Calculated properties

half-Heusler NbRuSb / r²SCAN + spin-orbit coupling (remark: The undoped crystal's own electrons and holes change the coefficient by 10 μV/K or more up to 10¹⁸ per cm³ at 600 K and up to 10¹⁹ at 900 K, and the second set's often at heavier doping and lower temperature too. Those values, of which some even have their sign reversed, hang on the gap, and on giving electrons and holes the same relaxation time. HSE06 gives these bands a gap of 1.00 eV) / intrinsic thermopower at room temperature with a scattering rate proportional to the density of states: -856 uV/K / intrinsic thermopower at 600 K with a scattering rate proportional to the density of states: -460 uV/K / intrinsic thermopower at 900 K with a scattering rate proportional to the density of states: -318 uV/K
Ag2 Ba1 Hg2 O4 (#125) / r²SCAN + spin-orbit coupling / ratio of electrical conductivity to relaxation time at 900 K without doping: 0.0011 ×10¹⁸ per Ω m s